Calculated properties

When Al6P5As (P3m1) is calculated with HSE06@PBE, the calculated E_gap is 1.97 eV. When a two-dimensional structure of ordered W0.5Mo0.5O3 is calculated with PBE, the electron effective mass is 0.54 m0. When Ag2TeO3 (C2/m) (-3% uniaxial strain along [100]) is calculated with PBEsol, the calculated E_gap is 1.00 eV. When CsI6PtRb (F-43m) is calculated with PBE (remark: doubtful: it includes the strain energy of another functional's geometry), the ΔH_f is -0.92 eV/atom. We ran r2SCAN on Cs4F12PtRu (P-3m1) and found that its net magnetic moment μ is 0.11 μB/atom. We ran r2SCAN on W2CoPt (Pmm2) and found that its lattice constant a is 2.700 Å, its length of lattice vector b is 4.371 Å, its lattice parameter c is 4.817 Å, its density ρ is 18.16 g/cm^3, its ⟨d_NN⟩ is 2.684 Å and its shortest Co nearest-neighbour distance is 2.670 Å. We ran r²SCAN+D3(BJ) on MoReS8Ta2 (Pmm2) and found that its density of states within about 0.4 eV of the Fermi energy is 0.461 states/eV per atom. We ran r²SCANh on InO4ScZn (R3m) ((0001)-plane biaxial strain: +2%) and found that its calculated minimum vertical band gap is 3.112 eV.